compound, symmetry, theory, remark, result
rhombohedral Mn2Se2S, R-3m, r2SCAN+rVV10, -, elastic constant C11 111 GPa; elastic constant C12 36.3 GPa; elastic constant C13 23.2 GPa; elastic constant C33 42.0 GPa; elastic constant C44 12.1 GPa; elastic constant C14 -3.3 GPa
orthorhombic Zr3Fe4Ge4, Immm, r2SCAN, -, largest sphere-integrated spin magnetic moment 2.43 Bohr magnetons; relative energy of the lowest-lying non-altermagnetic spin structure (lowest altermagnet taken as zero) -10 meV per magnetic atom
VRuRhPt, Pmmm, r2SCAN, -, spectral reflectance R(λ) at 450 nm 75 %; spectral reflectance R(λ) at 550 nm 73 %; spectral reflectance R(λ) at 633 nm 70 %; spectral reflectance R(λ) at 650 nm 70 %
Cs2KPaS4, P2/m, r2SCAN+rVV10, -, elastic constant C11 46.6 GPa; elastic constant C12 15.7 GPa; elastic constant C13 18.4 GPa; elastic constant C22 69.1 GPa; elastic constant C23 22.6 GPa; elastic constant C33 66.1 GPa
monoclinic MnP3O9, Cc, r2SCAN+U, -, bandgap pressure coefficient α_P -19.0 meV/GPa; calculated ∂E_g/∂(ln V) 0.96 eV; calculated volume deformation potential of the minimum direct band gap 1.69 eV; logarithmic volume derivative of the magnetic moment 0.06; hydrostatic bulk modulus 50.8 GPa
Y3RhGa5, P-62m, r2SCAN, -, unscreened plasma frequency 3.10 eV; rms electron group velocity at E_F 4.94 ×10⁵ m/s; ρλ 26.6 ×10⁻¹⁶ Ω m²; min. plasma freq. 2.87 eV; largest intraband plasma frequency 3.20 eV; ρ_0λ along the best axis 25.7 ×10⁻¹⁶ Ω m²
hexagonal Co5As2, P6_3cm, r2SCAN, -, "Co 3d orbital occupancy per atom 7.9; cobalt 3d band centre (filled states only, Fermi level at zero) -2.05 eV; As 4s orbital occupancy per atom 1.6; arsenic 4s band centre (filled states only, Fermi level at zero) -12.86 eV; As 4p orbital occupancy per atom 3.8; arsenic 4p band centre (filled states only, Fermi level at zero) -5.53 eV"
monoclinic LiAgP2S6, C2/c, r2SCAN, -, shortest P–S bond length 1.97 Å; shortest Ag–S bond length 2.45 Å; shortest Li–S bond length 2.52 Å
tetragonal Ba2AgGa, P4/mmm, r2SCAN, -, Ba 5d partial density of states at the Fermi level per eV per Ba atom 0.45; Ag 4d partial density of states at the Fermi level per eV per Ag atom 0.030; Ga 4s partial density of states at the Fermi level per eV per Ga atom 0.037; Ga 4p partial density of states at the Fermi level per eV per Ga atom 0.82
monoclinic K2CeErSe4, P2/m, HSE06, 4f levels left out, calculated lowest direct bandgap 2.81 eV
tetragonal La2Zn, I4/mmm, r2SCAN, -, "La 5d orbital occupancy per atom 2.5; lanthanum 5d band centre (filled states only, Fermi level at zero) -1.19 eV; La 4f orbital occupancy per atom 0.1; lanthanum 4f band centre (filled states only, Fermi level at zero) -0.74 eV; Zn 3d orbital occupancy per atom 9.9; zinc 3d band centre (filled states only, Fermi level at zero) -7.15 eV"
monoclinic MnInCl6, C2, r2SCAN+U+rVV10, -, ΔH_f -1.30 eV atom⁻¹